First-principles data

According to r2SCAN+rVV10, one Re atom on suspended single-layer 1H-WS2 with two adjacent S2 double vacancies, each an empty column (saddle-point geometry for through-sheet diffusion) has an E_def(sheet) of 5.20 eV.